Computed values

1. Cu3GaPd4 (Cmmm, No. 65), Cmmm order with 42% unlike pairs: r2SCAN meta-GGA (remark: doubtful: it includes the strain energy of another functional's geometry) total energy with respect to the I4/mmm-ordered phase 5.630 meV atom⁻¹
2. Ir2Ni (Cmmm): r2SCAN meta-GGA (remark: doubtful: it includes the strain energy of another functional's geometry) total energy with respect to the I4/mmm-ordered phase 22.25 meV atom⁻¹
3. CuPt4RhTi6 (Cmmm, No. 65): PET-OMAD-S (machine-learned potential) total energy with respect to the I4/mmm-ordered phase 3.653 meV atom⁻¹
4. Sc4SbTe3 (Cmmm): HSE06 hybrid DFT (remark: doubtful: it includes the strain energy of another functional's geometry) total energy with respect to the I4/mmm-ordered phase 0.226 meV atom⁻¹
5. Al3NiPtRh (P4mm, No. 99): AM05 (remark: doubtful: it includes the strain energy of another functional's geometry) total energy with respect to the I4/mmm-ordered phase 6.913 meV atom⁻¹
6. Ba4SbTe2I (P2): GGA-PBEsol (remark: doubtful: it relaxed to a cell whose proportions differ from the given one's by over 8%) total energy with respect to the I4/mmm-ordered phase -1.587 meV atom⁻¹
7. Au4BiSbSn2 (F222, No. 22): r2SCAN meta-GGA (remark: doubtful: it includes the strain energy of another functional's geometry) total energy with respect to the I4/mmm-ordered phase -3.138 meV atom⁻¹
8. Sn2CdS3 (Cmmm), Amm2 order: HSE06 hybrid DFT (remark: doubtful: it includes the strain energy of another functional's geometry) total energy with respect to the I4/mmm-ordered phase 22.81 meV atom⁻¹
9. In4S3Si (Pmmm, No. 47): HSE06 hybrid DFT (remark: doubtful: it includes the strain energy of another functional's geometry) total energy with respect to the I4/mmm-ordered phase 6.376 meV atom⁻¹
10. GaIn2PtZr4 (P4/mmm, No. 123): HSE06 hybrid DFT (remark: doubtful: it includes the strain energy of another functional's geometry) total energy with respect to the I4/mmm-ordered phase -23.43 meV atom⁻¹
11. BiBrCa4Te2 (Cccm, No. 66): HSE06 hybrid DFT total energy with respect to the I4/mmm-ordered phase 18.59 meV atom⁻¹
12. Bi3La4Te (P2/c, No. 13): rVV10 (remark: doubtful: it includes the strain energy of another functional's geometry) total energy with respect to the I4/mmm-ordered phase 1.423 meV atom⁻¹